DFT results

PBEsol run on Si3GeSn2 (space group I-4m2, #119), (001) in-plane biaxial strain of +1% finished: mean atomic volume = 25.2 A^3/atom
PBEsol run on HfNb3Ru2N6 (space group P3m1) finished: mean atomic volume = 10.6 A^3/atom
r2SCAN run on Al2InNAs2 (space group Imm2, #44) finished: mean atomic volume = 19.7 A^3/atom
r2SCAN+D3(BJ) run on HfZrSe2Te2 (space group P-3m1), -0.5% biaxial strain in the (0001) plane finished: mean atomic volume = 27.7 A^3/atom